Simulation summary

With HISS, we obtain for W on Hf's site next to a vacancy of O in monoclinic HfO2 (space group P21/c) (on the O site with 3 Hf neighbours at a mean 2.08 Å, net spin 3 μB at charge -1 and 2 μB at charge -2) (remark: the spin is unsure; such values missed their lab check) an energy released on relaxing charge state -1 from the equilibrium geometry of charge state -2 to its own of 1.07 eV, a S (q = -1, from the q = -2 geometry) of 36, an effective phonon energy ħΩ in charge state -1, along the -1/-2 configuration coordinate of 24 meV, an energy released on relaxing charge state -2 from the equilibrium geometry of charge state -1 to its own of 1.11 eV, a S (q = -2, from the q = -1 geometry) of 32 and an effective phonon energy ħΩ in charge state -2, along the -1/-2 configuration coordinate of 29 meV.